Computed values

cubic Zr6Rh16Si7 [Fm-3m, no. 225] was studied in r²SCAN, where its λ at the reflectance dip equals 580 nm and its reflectivity at the dip wavelength equals 55 %. monoclinic Tl2Ba2AgO6 [C2/m, no. 12] was studied in r²SCAN, where its λ at the reflectance dip equals 730 nm and its reflectivity at the dip wavelength equals 8 %.